Computed values

At the r²SCAN level, Rh2CrSn (space group P4/mmm) shows a R(450 nm) of 49 %, a R(550 nm) of 54 %, a R(633 nm) of 57 % and a R(650 nm) of 57 %.
According to r2SCAN+rVV10, CsKTl2I4 (cesium potassium thallium iodide) (space group P2/m, monoclinic) has a formation enthalpy of -1.20 eV per atom.